compound  case  method  remark  result
van der Waals stack of 5 MoSe2 sheets in the order AbA, BcB, AbA, CaC, AbA  sites lettered from the bottom, anions in capitals  DFT (LDA)  not checked against measurements  spacing between the facing atomic planes of layers 1 and 2 (from the bottom) 3.039 Å; spacing between the facing atomic planes of layers 2 and 3 (from the bottom) 3.047 Å; spacing between the facing atomic planes of layers 3 and 4 (from the bottom) 3.049 Å; spacing between the facing atomic planes of layers 4 and 5 (from the bottom) 3.042 Å
AbbA–CaaC–AccA–CaaC-stacked 4L GaSe  sites lettered from the bottom, anions in capitals  optB86b-vdW  not checked against measurements; sensitive to the choice of valence shells  spacing between the facing atomic planes of layers 1 and 2 (from the bottom) 3.207 Å; spacing between the facing atomic planes of layers 2 and 3 (from the bottom) 3.241 Å; spacing between the facing atomic planes of layers 3 and 4 (from the bottom) 3.249 Å